## OH-terminated amorphous SiO$_2$ (4.1 OH nm⁻²), reaction O-H* + HfCl4 → O-HfCl3* + HCl at a full inhibitor layer of (3-aminopropyl)triethoxysilane (bound by APTES + H* → SiC7H18NO2* + C2H6O; 1.4 per nm²), in-plane cell area 1.45 nm², pressure of the gas 10 Pa
transition-state theory on HSE06-D3(BJ)//r2SCAN+rVV10 results
remark: not checked against measurements; from a constrained structure, not a true saddle; one patch of a glass that a learned potential made; the products lie above the transition state; the slab has a lower form; with estimated vibrations
E$_a$(from adsorbed state, 250 °C) in the Arrhenius rate law: 0.05 eV
log10(k/s⁻¹) from the adsorbed state at 250 °C: 12.6
log10 of the reactive uptake coefficient at 250 °C: 0.0